DFT results

Task: estimate the DFT (r2SCAN) result for Li2SnTeO6 (Pnn2, no. 34) (at 300 K).
Answer: median free path (heat carriers) 24 nm, median speed (heat carriers) 3.1 km/s and median lifetime (heat carriers) 6.2 ps

Task: estimate the r2SCAN + spin-orbit coupling result for PdCu3N (Pm-3m) (remark: The undoped crystal's own electrons and holes change the coefficient by 10 μV/K or more up to 10²⁰ per cm³ at 300 K, up to 10²¹ at 600 K and up to 10²¹ at 900 K, and the second set's often at heavier doping and lower temperature too. Those values, of which some even have their sign reversed, hang on the overlap, and on giving electrons and holes the same relaxation time. r2SCAN can close a real gap. HSE06 gives these bands no gap).
Answer: undoped carriers of each sign (300 K) 1.1e+20 per cm³, undoped carriers of each sign (600 K) 2.1e+20 per cm³ and undoped carriers of each sign (900 K) 3.6e+20 per cm³